Computed values

Within r2SCAN, the (100) surface of GaSi64 [P-43m] (ending in 8 Si over 8 Si, 8 Si, 8 Si, 8 Si, 8 Si and GaSi8) is found to have a workfunction of 4.89 eV.

The (10-11) surface of WCo7 [P-6m2] (ending in 2 Co over WCo) was studied in r2SCAN, where its workfunction equals 4.62 eV.

The (110) surface plane of WAlB (tungsten aluminum boride) [Cmcm] (B-terminated, with B beneath) was studied in r2SCAN, where its workfunction equals 4.75 eV.

Within r2SCAN, Fe3SnGe(10-11) [R-3m] (FeGe-terminated, with Sn beneath) is found to have a workfunction of 4.62 eV.

alpha-Fe6Ga5(11-1) (terminated by half a plane of Ga, with Ga, Fe, Ga, Fe, 2 Ga and Fe beneath) was studied in r2SCAN, where its workfunction equals 4.36 eV.

Within r2SCAN, the (11-20) surface of Ni2Si [P-62m] (ending in 2 Ni over Ni) is found to have a workfunction of 4.88 eV. As measured, Ni2Si (Pnma) has a work function of 4.94 eV.

Within r2SCAN, YCu4Al8(101) [I4/mmm] (Al-terminated, with YCu2Al2 beneath) is found to have a workfunction of 4.08 eV.

V3Te(110) [Pm-3n] (Te-terminated, with V beneath) was studied in r2SCAN, where its workfunction equals 4.12 eV.

Within r2SCAN, the (011) surface of Y4MgZn3 [Pmmm] (ending in YZn over YZn and YZn) is found to have a workfunction of 3.47 eV.

Within r2SCAN, half-Heusler ScPtBi(110) (ScPtBi-terminated, with ScPtBi beneath) is found to have a workfunction of 3.85 eV.

The (011) surface of Y4RhPd3 [Pmm2] (ending in half a plane of Y over Pd, Pd, Y and Y) was studied in r2SCAN, where its workfunction equals 3.60 eV.

Within r2SCAN, the (110) surface of Ho5Mg24 [I-43m] (ending in 2 Mg over HoMg2) is found to have a workfunction of 3.48 eV.